Calculated properties

Compound; Space group; System; Functional; Remark; Defect formation energy [eV]
Ca2Zn3Ga4Sn; P-4m2; neutral Zn monovacancy (V_Zn) (8-fold site), 30-atom cell, μi = μi(pure element); HSE06; doubtful: it includes the strain energy of another functional's geometry; 0.47
Sr3Al11; Immm; neutral Al vacancy (5-fold site), 42-atom cell, Al-rich; PBEsol; -; 0.96
Rh2ZnGe; Fm-3m; neutral Ge-on-Zn antisite, 32-atom cell, from the pure elements; PBEsol; -; 0.71
Sr2CuO2ClI; I4mm; neutral Cu-on-Sr antisite defect (Cu_Sr) (site 2 of 2), 35-atom cell, μi = μi(pure element); MACE-MPA-0 (machine-learned potential); -; 6.15